{"formula": "In2Si2O7", "sg": "C2/m", "xc": "DFT-PBE", "average distance between Si and its 5 nearest neighbours [Å]": 1.879}